DFT results

amorphous In-Ga-Zn oxide (In:Ga:Zn = 1:3:6), Zn atom (bonded to 4 O; 3.72 Å from the defect) at an O vacancy holding two H (charge 0; as two H on metals; the missing O was bonded to 3 In and 1 Zn; nearest metals Zn at 2.3 Å, In at 2.3 Å, In at 2.4 Å, In at 2.5 Å and In at 3.0 Å) | r²SCAN (remark: such values missed their lab check; a learned potential made the glass) | quadrupole coupling C_Q of ⁶⁷Zn: -23.1 MHz | field-gradient asymmetry η: 0.69
hafnon (HfSiO<sub>4</sub>), silicon-on-hafnium antisite adjacent to a nitrogen-on-oxygen substitution, charge -2, spin 1/2, about C1 symmetry, nucleus: Hf with 7 O at 2.12 to 2.29 Å and 1 N at 2.15 Å, 3.05 Å from the atom with the most spin | HSE06 (remark: the isotropic part lacks core polarization) | isotropic ¹⁷⁷Hf hyperfine coupling a: 7.93 MHz | axial ¹⁷⁷Hf hyperfine coupling b (A∥ = a + 2b): -0.24 MHz